First-principles data

According to rev-vdW-DF2, cyclo[CH2CH2CH2CH2CH] adsorbed on N-terminated ε-TaN(10-11) has a nearest-neighbour C_ads–Ta_surf distance of 2.31 Å, a nearest-neighbour H_ads–Ta_surf distance of 2.03 Å, a longest carbon-carbon bond length in the adsorbate of 1.55 Å and a r(C–H) within the adsorbate of 1.16 Å.